First-principles data

- In2CS in I-42d: DFT-HSE06 calculated band gap 1.51 eV
- CrLiS₂ in P3̄m1: r2SCAN0 (remark: not the ground state) calculated band gap 3.19 eV
- Cu₇Fe in I4/mmm: DFT-HSE06 calculated band gap 0.00 eV
- Ga₆NP₅ in P3m1, (0001)-plane biaxial strain: -0.5%: DFT (LDA) calculated band gap 0.00 eV
- PdCoAs in Pnma: PBEsol+DMFT calculated band gap 0.00 eV
- K3NbO4 in I-42m: DFT-HSE06 calculated band gap 5.08 eV
- CaRhAs in P213: vdW-DF-cx calculated band gap 0.00 eV
- AlMn₃Cr₂ in P4/mmm, (100)-plane biaxial strain: -0.75%: TM calculated band gap 0.00 eV
- NiCu6 in C2/m, +1.5% uniaxial strain along [010]: DFT-HSE06 calculated band gap 0.00 eV
- Al₂Co₂Ir₂CuHf in P4̄m2, (001)-plane biaxial strain: +3%, cell clamped out of plane: vdW-DF3-opt2 calculated band gap 0.00 eV
- CdHgTe2 in P4/mmm: MN12-L calculated band gap 0.00 eV
- CoFe₂ in P3̄m1, (0001)-plane biaxial strain: +2.4%, cell clamped out of plane: HSE12s calculated band gap 0.00 eV
- CuCoNb₂ in I4/mmm, ε_[110] = +1.5%, uniaxial: DFT-HSE06 calculated band gap 0.00 eV
- C₁₃H₁₁Br₂N₂Sb in Cm, 4 GPa: DFT-PBEsol calculated band gap 1.73 eV
- double perovskite MoNiBa₂O₆ in Fm3̄m: DFT-HSE06 calculated band gap 3.51 eV
- Sr2IrPt3Al4 in P-4m2: DFT-PBEsol calculated band gap 0.00 eV
- NiGdSi in I4₁md: DFT-HSE06 calculated band gap 0.00 eV
- Zn₃Mg₄O₇ in R3̄m, R3̄m-type order, 29% pairs of dissimilar atoms: BLYP calculated band gap 2.27 eV
- Fe₄ULiSb₄ in Cmmm: DFT-HSE06 calculated band gap 0.00 eV
- Pb₃SnIn₂Fe₆ in Imm2, 6 GPa: DFT-PBEsol (remark: not the ground state) calculated band gap 0.00 eV
- Al3Mo2Cu in P4/mmm, +1% biaxial strain in the (001) plane: DFT-HSE06 calculated band gap 0.00 eV
- HoBi2O4Cl in P4/mmm: DFT-HSE06 calculated band gap 2.43 eV
- Cr3Ni5 in Cmmm: DFT-PBEsol (remark: doubtful) calculated band gap 0.00 eV
- SnMoSSe₃ in Cm: DFT-HSE06 calculated band gap 0.00 eV